First-principles data

Zr adatom on Ta(110) | r2SCAN+rVV10 | shortest interatomic distance to Ta at the top of the lowest hopping barrier: 2.67 Å | Δz from the clean surface's topmost atom, at the saddle point of the hop with the lowest activation energy: 2.12 Å | Bader charge at the transition state of the lowest-barrier hop: 0.53 e | magnitude of the Hirshfeld atomic spin population N↑ − N↓ of the adatom at the easiest hop's saddle point: 1.00 Bohr magnetons